Calculated properties

According to rev-vdW-DF2, the (010) surface of Ge₅C₃ (Cm) (film thickness 8.4 Å) (remark: doubtful: it includes the strain energy of another functional's geometry) has a surface energy γ of 0.46 J/m².
According to PET-OMAD-S (machine-learned potential), the (100) surface of GaAlN₂ (Pmn2₁) (film thickness 9.5 Å) has a surface energy γ of 2.08 J/m².